Zn2SnO4 (P4122) with Sb on 3.12% of the Zn sites (7.7×10²⁰ cm⁻³), periodic array of neutral dopants, site beside 4 O, at the undoped r2SCAN lattice, a competing form, moved to the site beside 6 O, site symmetry 2 by r2SCAN meta-GGA (remark: not checked against measurements) → relative energy with respect to the preferred configuration with site symmetry 2 0.40 eV, mean bond distance between the antimony atom and its first neighbours 2.264 Å, minimum nearest-neighbour distance of Sb 2.115 Å, d_max(Sb–NN) 2.422 Å, shift of Sb away from its nominal lattice site 0.07 Å